According to PBE, CrMnB (#46) has a theoretical density of 7.19 g/cm3, an E_compound − E_competing phases of -8 meV atom⁻¹, a cohesive energy of 5.15 eV per atom and a total density of states (TDOS) at EF of 0.92 per eV per atom.

According to PBE, thallium indium disulfide (#166) has a formation energy per atom of -0.5 eV per atom.

According to GW (G₀W₀@HSE06), half-Heusler LiCaAs (start: HSE06) has a calculated energy gap of 3.1 eV.

According to r2SCAN+rVV10, Bi2Mn4Se7 (#160) has a maximum atomic magnetic moment μ_max of 4.37 Bohr magnetons, a saturation magnetization of 0.00 T and a lowest energy among non-FM spin configurations, referenced to FM of -117 meV per magnetic atom.

According to r2SCAN, KTlF4 (#11) has a clamped-ion permittivity ε∞ computed with the r2SCAN functional of 2.84.

At the r2SCAN level, LiBeSb (#216) shows a theoretical density of 4.50 g/cm3, an E_compound − E_competing phases of -9 meV atom⁻¹ and a cohesive energy of 2.98 eV per atom.

At the r2SCAN+U level, Li3Co2(PO4)(P2O7) (#1) (element: Li) shows an average Li binding energy of 4.57 eV per atom, an average voltage for full Li extraction of 4.57 V, a volume expansion on Li insertion, relative to the empty host of 12.8 %, an energy of the fully Li-extracted structure relative to competing phases of 90 meV atom⁻¹ and a cathode specific energy vs. Li metal of 901 Wh/kg.

At the r2SCAN level, Fe2Pd4As (#115) shows a maximum atomic magnetic moment μ_max of 3.30 Bohr magnetons, a saturation magnetization of 0.00 T, an absolute spin polarisation at the Fermi level of 0.0 % and a lowest energy among non-FM spin configurations, referenced to FM of -54 meV per magnetic atom.